Computed values

With DFT (r2SCAN), we obtain for Mn3Hf2N5 (manganese hafnium nitride) (space group R-3m) a shear modulus μ of 80 GPa and a Young's modulus of 211 GPa. With DFT (r2SCAN), we obtain for Hf10Ge4Si8SbTe (space group Pmm2) a shear modulus μ of 83 GPa and a Young's modulus of 205 GPa. Calculations on Na4CuSc2In3ZrS12 (space group P2/m) with r²SCAN+rVV10 yield a shear modulus μ of 31 GPa and a Young's modulus of 77 GPa. Calculations on K2NiF4-type Sr2ZrO4 with DFT (r2SCAN) yield a shear modulus μ of 73 GPa and a Young's modulus of 184 GPa. With DFT (r2SCAN), we obtain for SrGa2Se4 (strontium gallium selenide) (space group Fddd) a shear modulus μ of 21 GPa and a Young's modulus of 54 GPa. Calculations on Fe4Ni5P4 (iron nickel phosphide) (space group I4/m) with DFT (r2SCAN) yield a shear modulus μ of 66 GPa and a Young's modulus of 164 GPa. Calculations on NaTi17Ta3C14O10 (space group P-3m1) with DFT (r2SCAN) yield a shear modulus μ of 69 GPa and a Young's modulus of 171 GPa. Calculations on the Ba-Mg-Pt-Zn compound Ba2MgPt2Zn (space group P-4m2) with DFT (r2SCAN) yield a shear modulus μ of 16 GPa and a Young's modulus of 43 GPa. Calculations on W3Ir2ZnC (tungsten iridium zinc carbide) (space group Fd-3m) with DFT (PBEsol) yield a shear modulus μ of 126 GPa and a Young's modulus of 334 GPa. Calculations on SrScHf2N4 (strontium scandium hafnium nitride) (space group R-3m) with DFT (r2SCAN) yield a shear modulus μ of 150 GPa and a Young's modulus of 360 GPa. Calculations on SrBiTaO4F2 (space group Pc) with r²SCAN+rVV10 yield a shear modulus μ of 49 GPa and a Young's modulus of 122 GPa. Calculations on Na3GeTeSe2 (space group P21/c) with r²SCAN+rVV10 yield a shear modulus μ of 13 GPa and a Young's modulus of 34 GPa. With r²SCAN+rVV10, we obtain for MnIn17Ga18As35S (space group Pm) a shear modulus μ of 35 GPa and a Young's modulus of 90 GPa. With DFT (r2SCAN), we obtain for YSc2Mg12Si (yttrium scandium magnesium silicide) (space group P2_1/m) a shear modulus μ of 20 GPa and a Young's modulus of 52 GPa. Calculations on half-Heusler NbRuSb (space group F-43m) with r²SCAN+rVV10 yield a shear modulus μ of 74 GPa and a Young's modulus of 197 GPa. With r²SCAN+rVV10, we obtain for InSbO2F4 (space group P2_1/c) a shear modulus μ of 43 GPa and a Young's modulus of 103 GPa. Calculations on CuCrO4 (copper chromium oxide) (space group P-1) with r²SCAN+U+rVV10 yield a shear modulus μ of 30 GPa and a Young's modulus of 74 GPa. Calculations on MgAu2Ga (space group P63/mmc) with DFT (r2SCAN) yield a shear modulus μ of 40 GPa and a Young's modulus of 108 GPa. Calculations on AlZrTe (aluminum zirconium telluride) (space group P4/nmm) with DFT (r2SCAN) yield a shear modulus μ of 49 GPa and a Young's modulus of 123 GPa. With DFT (r2SCAN), we obtain for half-Heusler TiNiSn a shear modulus μ of 77 GPa and a Young's modulus of 194 GPa. Experimentally, it has a shear modulus of 67.5 GPa (half-Heusler, isotropic polycrystal, printed as c44, RUS) and a Young's modulus of 171.6 GPa (half-Heusler, polycrystal, hot-pressed, RUS). Calculations on UReB4 (uranium rhenium boride) (space group Cmmm) with DFT (r2SCAN) yield a shear modulus μ of 219 GPa and a Young's modulus of 511 GPa. With DFT (r2SCAN), we obtain for ZnCrO4 (zinc chromium oxide) (space group I-4) a shear modulus μ of 6 GPa and a Young's modulus of 13 GPa. With r²SCAN+rVV10, we obtain for AgAuTe4 (space group P2/c) a shear modulus μ of 21 GPa and a Young's modulus of 53 GPa. Calculations on ScRh3Ge2 (scandium rhodium germanide) (space group Imma) with DFT (LDA) yield a shear modulus μ of 76 GPa and a Young's modulus of 197 GPa. Calculations on Rb4Sr2ZrNbO7N (space group P1) with r²SCAN+rVV10 yield a shear modulus μ of 44 GPa and a Young's modulus of 109 GPa. Calculations on KCu3O4 (potassium copper oxide) (space group P4/mmm) with r²SCAN+U yield a shear modulus μ of 32 GPa and a Young's modulus of 81 GPa. With DFT (r2SCAN), we obtain for β-MnB a shear modulus μ of 194 GPa and a Young's modulus of 471 GPa. With DFT (r2SCAN), we obtain for Sc2MgN (space group R-3m) a shear modulus μ of 32 GPa and a Young's modulus of 85 GPa. With r²SCAN+rVV10, we obtain for GaAsO3 (space group R-3) a shear modulus μ of 31 GPa and a Young's modulus of 77 GPa. With DFT (r2SCAN), we obtain for GdAl23TiGe5O48 (space group P1) a shear modulus μ of 102 GPa and a Young's modulus of 259 GPa. Calculations on Hf3N4 (hafnium nitride) (space group P2_1/m) with DFT (r2SCAN) yield a shear modulus μ of 93 GPa and a Young's modulus of 235 GPa. With r²SCAN+rVV10, we obtain for La3SbTe2 (space group P-3m1) a shear modulus μ of 30 GPa and a Young's modulus of 78 GPa.